formula & case & functional & remark & site-averaged samarium effective coordination number & mean Sm bond distance [angstrom] & average net Bader charge per Sm atom [e] & minimum Sm–Sm separation [angstrom] & closest Sm-to-O-vacancy distance [angstrom] & avg. bond-vector change (far from dopants) [angstrom] \\
\hline
isolated slab with 6 metal-atom layers built from bulk P21/c HfO₂ in the (001) orientation & 2×1 cell, bare, doped with 2 Sm for Hf and 1 O vacancy per 53 Å² cell, dopants in the outermost cation layer & r²SCAN+rVV10 & not checked against measurements; includes a lasting rearrangement of the host & 4.65 & 2.290 & 2.14 & 4.54 & 2.28 & 0.03 \\